Simulation summary

Crystal & Functional & Remark & Electronic dielectric constant εel & Static dielectric constant ε0 \\
\hline
amorphous 80.9HfO2·9.3Al2O3·9.8SiO2 & r2SCAN+rVV10 & a learned potential made the glass & 3.98 & 16.1 \\
amorphous La66Si19Zr15 oxide & r2SCAN+rVV10 & a learned potential made the glass & 3.92 & 20.8 \\
amorphous 44.4ZrO2·32.1HfO2·14.2Al2O3·9.3Y2O3 & r2SCAN+rVV10 & a learned potential made the glass & 4.04 & 18.7 \\
amorphous Zr60Ta23Ge17 oxide & r2SCAN+rVV10 & a learned potential made the glass & 4.32 & 19.8 \\
amorphous Hf53Sr30Sc17 oxide & r2SCAN+rVV10 & a learned potential made the glass & 3.89 & 17.1 \\
a-Ge18As39Te28Se15 & r2SCAN+rVV10 & a learned potential made the glass & 12.9 & 18.2 \\
a-(SnO2)0.734(Ga2O3)0.222(In2O3)0.044 & r2SCAN+rVV10 & a learned potential made the glass & 4.08 & 13.3 \\
amorphous 84.4ZnO·15.6Al2O3 & r2SCAN+rVV10 & a learned potential made the glass & 3.55 & 12.2 \\
amorphous 46Ga2O3·54ZnO & r2SCAN+rVV10 & a learned potential made the glass & 3.65 & 11.5 \\
amorphous 58.7Ta2O5·28.6SiO2·12.7GeO2 & r2SCAN+rVV10 & a learned potential made the glass & 3.66 & 13.1 \\
amorphous 47.7HfO2·38.6SiO2·13.6Al2O3 & r2SCAN+rVV10 & a learned potential made the glass & 3.17 & 10.0 \\
a-(GeO2)0.872(SiO2)0.103(La2O3)0.026 & r2SCAN+rVV10 & a learned potential made the glass & 2.78 & 6.48 \\
amorphous 30.5PbO·17.9ZnO·5.3La2O3·46.3TeO2 & r2SCAN+rVV10 & a learned potential made the glass & 4.50 & 21.8 \\
a-(SiO2)0.925(P2O5)0.075 & r2SCAN+rVV10 & a learned potential made the glass; the cells have voids & 2.11 & 3.85 \\
a-(La2O3)0.786(TiO2)0.214 & r2SCAN+rVV10 & a learned potential made the glass & 4.39 & 27.0 \\
a-Ge24Sb8Te18S50 & r2SCAN+rVV10 & a learned potential made the glass & 6.86 & 12.1 \\
a-Ge18Sb17Se65 & r2SCAN+rVV10 & a learned potential made the glass & 7.60 & 14.5 \\
amorphous Al41Mg27Hf18Si14 oxide & r2SCAN+rVV10 & a learned potential made the glass & 3.03 & 10.1 \\
a-(TiO2)0.42(TeO2)0.58 & r2SCAN+rVV10 & a learned potential made the glass & 4.89 & 23.4 \\
amorphous 72.6SiO2·15.3B2O3·12.1Al2O3 & r2SCAN+rVV10 & a learned potential made the glass; the cells have voids & 2.23 & 4.22 \\
an amorphous solid of 70.5% SiO2, 10.4% CaO, 13.2% Na2O, 5.9% MgO by moles & r2SCAN+rVV10 & a learned potential made the glass & 2.32 & 6.22 \\
amorphous Ge38As21Se41 & r2SCAN+rVV10 & a learned potential made the glass & 11.4 & 19.1 \\
amorphous Hf56Al35Si9 oxide & r2SCAN+rVV10 & a learned potential made the glass & 3.66 & 14.3 \\
amorphous 42.9Al2O3·57.1SrO & r2SCAN+rVV10 & a learned potential made the glass & 2.83 & 10.4 \\